First-principles data

BiAsSe₃ [R3m], silicon substitutional on arsenic, 1 in 7; r2SCAN+rVV10 (remark: doubtful: the cells may differ in a second way, such as a distortion that only some of them made, so their differences needn't come from the stated change); lattice parameter along the a axis 4.035 Å; lattice parameter c 28.85 Å; mean dopant-site bond length (CN = 6) 2.732 Å; change in average atomic volume 4.556 %
ordered Mg₀.₂₅Zn₀.₇₅Te [Amm2], copper substitutional on zinc (site 2 of 2), 1 in 12; r2SCAN+D3(BJ); substitution energy 1.50 eV
Ti₃SiO₈ [P3m1]; LAK; calculated energy gap 4.08 eV
Au₅Cu₄ [I4/mmm]; r2SCAN+SOC (remark: doubtful: it includes the strain energy of another functional's geometry); heat of formation -0.04 eV per atom
AuAg8 [I4/mmm], (110) surface, 12.2 Å film; r2SCAN+SOC (remark: doubtful: it includes the strain energy of another functional's geometry); surface formation energy 1.05 J/m2
Ta₅Fe [P4/mmm], (110) facet, 4.5 Å film; PBEsol; magnetic moment 0.00 Bohr magnetons per atom
HgSn3SbAs [P21/m]; BEEF-vdW; density of electronic states g(E) within roughly 0.4 eV on either side of the Fermi level 0.475 states/eV per atom
ZnSnBi₂ [I4̄2d], (110) facet, 9.1 Å film; r2SCAN+SOC; vacuum work function 4.20 eV
ScHfZn₂ [P4/mmm], (110) facet, 6.9 Å film; r2SCAN+SOC; vacuum work function 4.01 eV
CoPtNi2SiGe [Imm2]; PBEsol; density of electronic states g(E) within roughly 0.4 eV on either side of the Fermi level 0.736 states/eV per atom; energy relative to the composition-weighted average of CoPtNi₂Ge₂ and CoPtNi₂Si₂ in their P4mm forms 6.579 meV/atom
Cd5S3SeTe [Imm2], (010) surface, 4.3 Å film; r²SCAN; surface formation energy 0.32 J/m2
W₂Mo₅C₇ [P6̄m2], tantalum substitutional on molybdenum (site 1 of 3), 6.67% Ta; PBEsol; density of electronic states g(E) within roughly 0.4 eV on either side of the Fermi level 0.245 states/eV per atom
In₂Ga₂SeTe₃ [P3m1], cadmium substitutional on indium (site 1 of 2), 1 in 8; MACE-MPA-0+D3(BJ) (machine-learned potential); substitution energy 0.50 eV
CdIn₂Se₄ [I4̄2m], neutral indium-site vacancy (site 2 of 2), 28-atom cell; AM05; net μ_spin per cell 1.001 μB; largest local magnetic moment (spin contribution) 0.199 μB
Sr₃NiAg [C2/m]; SCAN+rVV10 (remark: doubtful: it includes the strain energy of another functional's geometry); heat of formation -0.10 eV per atom
Co₄InO₈ [F4̄3m], (001) facet, 12.2 Å film; r²SCAN; largest local magnetic moment (spin contribution) 0.405 μB